DFT results

r2SCAN+rVV10 predicts that a bilayer of H-MoSTe (S-Mo-Te from the bottom) with its upper layer shifted 7/12 of the cell's long diagonal from AbA AbA stacking (sites lettered from the bottom, anions in capitals, AbA BcB is at 1/3) (remark: not checked against measurements; rough, as the gap is nearly or fully closed) has an energy relative to AbA BcB stacking of 20.21 meV per unit cell, an interlayer spacing between the facing atomic planes of 3.409 Å and an electrostatic potential step (vacuum above minus below) of 2607.5 mV.